{"formula": "Br4CaSn", "sg": "No. 12", "xc": "rVV10", "volume [Å³ per atom]": 33.3}
{"formula": "TaTiVN3", "sg": "P-6", "xc": "SevenNet-0 (machine-learned potential)", "bulk modulus [GPa]": 263}
{"formula": "NiO3Zr", "sg": "No. 148", "xc": "DFT-PBEsol", "volume [Å³ per atom]": 11.1}
{"formula": "Li3P", "sg": "No. 223", "xc": "sX-LDA", "calculated band gap [eV]": 1.32}